Pd6CuAuIn2 (P-1, no. 2), superlattice period 2 + 2 by MACE-MPA-0 (machine-learned potential) -> bulk modulus B 131 GPa
Y4AgAuMg2 (P4/mmm, no. 123), superlattice period 1 + 1 by LAK (remark: doubtful: it includes the strain energy of another functional's geometry) -> heat of formation -0.3 eV per atom
C15 ScAl2 by r2SCAN -> density of states N(E) averaged over approximately EF ± 0.4 eV 0.519 states/eV per atom, Voigt–Reuss–Hill shear modulus 78.34 GPa, isotropic Young's modulus in the Voigt–Reuss–Hill (VRH) scheme 184.5 GPa, single-crystal elastic constant C11 209.9 GPa, single-crystal elastic constant C12 38.19 GPa, single-crystal elastic constant C44 73.68 GPa
ordered ZnS0.5Se0.5 (I-42d, no. 122) by Stillinger-Weber (force field) -> V/N 21 Å³ per atom